DFT results

compound, space group, system, theory, remark, ²⁷Al principal hyperfine constant Aii (smallest in magnitude) [MHz], intermediate-magnitude principal value of the ²⁷Al hyperfine tensor [MHz], aluminum-27 A-tensor principal value with the largest magnitude [MHz]
wurtzite AlN, P63mc, "Ti on Al's site next to Zr on Al's site, charge +1, spin 1/2, about Cs symmetry, nucleus: Al with 4 N at 1.87 to 1.90 Å, 2.96 Å from the atom with the most spin, mean of 2 alike", HSE06, the isotropic part lacks core polarization, 2.77, 3.06, 4.77